Simulation summary

With r²SCAN, for the best-conducting or the mean polarisation, we obtain for tetragonal ScY2Si2 in P4/mbm, #127 (remark: above a zero of ε1 at 0.55 eV that is too damped to count) a lowest plasmon energy for the most conductive or the average polarisation of 14.83 eV.

Calculations on tetragonal magnesium indium telluride in I-42m, #121 with r²SCAN+rVV10 with independent particles and r²SCAN+rVV10's gap, where absorption reaches 1 per μm yield an E(α = 1 μm⁻¹) of 1.30 eV.

Calculations on orthorhombic strontium hafnium selenide in Cmcm, #63 with r²SCAN+rVV10 yield a crystallographic density D_x of 6.58 g/cm³ and a cohesive energy of the solid of 5.21 eV per atom.

With HSE06+D3, we obtain for rhombohedral Na2HSI in R3m, #160 a calculated bandgap of 4.8 eV.

With DFT-r2SCAN, we obtain for orthorhombic InBaSbO in Pmn2_1, #31 a total magnetic moment per atom of 0.0 Bohr magnetons per atom.

With DFT-r2SCAN, we obtain for antiperovskite Pt3SrP a crystallographic density D_x of 12.68 g/cm³, an energy relative to the most stable decomposition products of -31 meV atom⁻¹, a cohesive energy of the solid of 5.38 eV per atom and a DOS(E_F) of 0.44 per eV per atom.

Calculations on cubic PdSrP in P2_13, #198 with DFT-r2SCAN yield a minimum plasma frequency over all directions of 1.20 eV, a largest principal value of the plasma frequency tensor of 1.20 eV, a root mean square Fermi velocity of 2.64 10⁵ m/s, a ρ × λ of 100.7 10⁻¹⁶ Ω m², a product of bulk resistivity and mean free path along the most favourable axis of 100.7 10⁻¹⁶ Ω m² and a ρλ along the worst axis of 100.7 10⁻¹⁶ Ω m².

With DFT-HSE06, we obtain for rhombohedral ScCuTe2 in R3m, #160 a total magnetic moment per atom of 0.0 Bohr magnetons per atom.

With DFT-PBEsol, we obtain for monoclinic Na2N2O5 in C2, #5 a formation energy per atom of -1.0 eV per atom.

Calculations on tetragonal CaNaSb in P4/nmm, #129 with r²SCAN+rVV10 yield a formation energy per atom of -0.9 eV per atom.

Calculations on Zr2PTe2 in R-3m with r²SCAN+rVV10 yield a crystallographic density D_x of 6.19 g/cm³, an energy relative to the most stable decomposition products of -24 meV atom⁻¹, a cohesive energy of the solid of 5.39 eV per atom and a DOS(E_F) of 0.34 per eV per atom.

Calculations on orthorhombic Ga2SrBr5F in P2_12_12_1, #19 with DFT-r2SCAN yield a formation energy per atom of -1.7 eV per atom.